## La8InGa2 (Immm)
r2SCAN results
mean Bader charge (La): 0.63 e
mean Bader charge (In): -1.69 e
mean Bader charge (Ga): -1.67 e

## orthorhombic Sc2Hf3Al (Cmmm)
r2SCAN results
calculated band gap with spin-orbit coupling: 0.00 eV

## KCr(SeO4)2 (C2/m)
r2SCAN + spin-orbit coupling results
magnetic anisotropy constant: 0.027 MJ/m³
magnetic anisotropy energy: 0.029 meV per magnetic atom

## orthorhombic BaCu2AlS4 (I222)
r2SCAN results
states at the Fermi level per eV per atom of its element (Ba 5d): 0.007
states at the Fermi level per eV per atom of its element (Cu 3d): 0.17
states at the Fermi level per eV per atom of its element (Al 3p): 0.005
states at the Fermi level per eV per atom of its element (S 3p): 0.10

## hexagonal La2Ru12P7 (P-6)
r2SCAN results
nearest neighbours (Ru–P): 2.21 Å
nearest neighbours (La–P): 3.00 Å

## tetragonal TmZnSn2 (P4/nmm)
r2SCAN results
reflectance (450 nm): 60 %
reflectance (550 nm): 57 %
reflectance (633 nm): 54 %
reflectance (650 nm): 54 %

## orthorhombic PdAgGa4 (Fddd)
r2SCAN results
interband ε2 (0.5 eV): 37
interband ε2 (0.75 eV): 25
interband ε2 (1 eV): 22
interband ε2 (1.25 eV): 24
interband ε2 (1.5 eV): 23
interband ε2 (2 eV): 29

## trigonal Sc4C (P-3m1)
r2SCAN results
magnetisation: 0.15 T
spin polarisation at Fermi level: -21 %

## cubic Li2AuGe (F-43m)
r2SCAN results
nearest neighbours (Li–Au): 2.67 Å
nearest neighbours (Li–Ge): 2.67 Å
nearest neighbours (Li–Li): 2.67 Å

## monoclinic MnInBrCl2 (P21/m)
r2SCAN + spin-orbit coupling results
magnetic anisotropy constant: 0.10 MJ/m³
magnetic anisotropy energy: 0.089 meV per magnetic atom

## monoclinic RhPd2Pt6 (C2/m)
r2SCAN results
states at the Fermi level: 1.33 per eV per atom

## monoclinic RbKSiSe3 (C2/m)
r2SCAN+rVV10 results
mean electron mass: 0.82 electron masses

## monoclinic Na6Sn2Se7 (C2/c)
r2SCAN+rVV10 results
energy above hull: 17 meV/atom
cohesive energy: 3.19 eV/atom
density: 3.75 g/cm³
formation energy with spin-orbit coupling: -1.012 eV/atom
observed: Na6Sn2Se7 (monoclinic): density 3.71 g/cm³ (single crystal, experimental density)

## tetragonal Nb5RhIr4 (P4/mmm)
r2SCAN results
unscreened plasma energy of free electrons: 7.33 eV
least unscreened plasma energy over polarisations: 6.70 eV
lowest plasmon: 13.20 eV
sunlight absorbed by an opaque piece: 36 %
daylight through a 10 nm film: 13 %
width of hyperbolic range: 0.00 eV

## monoclinic V3Rh4Ge (P21)
r2SCAN results
states at the Fermi level per eV per atom of its element (V 3d): 0.55
states at the Fermi level per eV per atom of its element (Rh 4d): 0.17
states at the Fermi level per eV per atom of its element (Ge 4s): 0.015
states at the Fermi level per eV per atom of its element (Ge 4p): 0.055

## Sn2SeS (Pmc21)
r2SCAN+rVV10 results
hole mass (along a): 0.26 m_e
hole mass (along b): 0.44 m_e
hole mass (along c): 1.1 m_e